{"formula": "FeTe4 (iron telluride)", "sg": "P21/c", "case": "no spin", "xc": "r²SCAN+rVV10", "atomic volume [A^3/atom]": 25.8}